Simulation summary

When V₅Pt in Cmmm, No. 65 is calculated with DFT-HSE06, the wavenumber of the lowest-lying optical phonon at the Brillouin zone centre (negative if imaginary) is 142.5 cm^-1. We ran PET-OMat-S (machine-learned potential) on Pb₄Cd₂S₃Se₃ in C2/m, No. 12 (+0.75% strain applied along the [010] axis) and found that its wavenumber of the lowest-lying optical phonon at the Brillouin zone centre (negative if imaginary) is -46.37 cm^-1. When CdBeSe₂ in I-42d, No. 122 (same cell size and shape as MgBeSe₂) is calculated with DFT-HSE06, the computed min. direct gap is 2.990 eV. We ran DFT-r2SCAN on TaNbBi₂ in Pmm2, No. 25 (+2% (010) biaxial strain) and found that its computed bandgap energy is 0.0 eV. We ran HISS+SOC on NbGe in P63/mmc (on the lattice of HfGe) and found that its computed bandgap energy is 0.0 eV. When LaAlSn in P-6m2, No. 187 is calculated with DFT-r2SCAN, the lattice constant a is 4.581 Å, the length of lattice vector c is 4.424 Å, the calculated density is 5.878 g/cm3 and the nearest-neighbor distance averaged over all atoms is 2.913 Å. We ran PET-OMat-S (machine-learned potential) on Cu₄SnGeS₆ in Cm, No. 8 (+3% (100) biaxial strain) and found that its wavenumber of the lowest-lying optical phonon at the Brillouin zone centre (negative if imaginary) is 52.77 cm^-1. We ran DFT-r2SCAN on Ta2TiSi3C6 in P3m1 and found that its atomic volume is 12 A^3/atom. When KLi₂Sb in Fm-3m, No. 225 is calculated with PET-OMat-S (machine-learned potential), the atomic volume is 23 A^3/atom. When CdYAl in P6₃/mmc, No. 194 is calculated with DFT-HSE06, the B_0 is 67 GPa. We ran WC on Al₅Ga₃O₁₂ in P1, No. 1 and found that its computed bandgap energy is 4.0 eV. When WP2 in Cmc21 (+2% biaxial strain in the (001) plane) is calculated with WC, the D(E) averaged from about 0.2 eV below to about 0.2 eV above E_F is 0.206 states/eV per atom. We ran DFT-PBEsol on Ni3CuAl2 in P3m1 and found that its calculated density is 6.786 g/cm3, its nearest-neighbor distance averaged over all atoms is 2.424 Å, its lattice constant a is 2.633 Å, its length of lattice vector c is 11.97 Å and its Ni-site bond length averaged over the 12 nearest neighbours is 2.542 Å. When Ta₃W₄Ru in Pmm2, No. 25 is calculated with DFT-HSE06 (remark: doubtful: it includes the strain energy of another functional's geometry), the enthalpy of formation is 0.1 eV atom⁻¹. When Si₃C in R3m, No. 160 (pressure: 7.5 GPa) is calculated with Tersoff (force field), the atomic volume is 14 A^3/atom. We ran DFT-HSE06 on In₅NP₂As₂ in R3m, No. 160 and found that its atomic volume is 25 A^3/atom.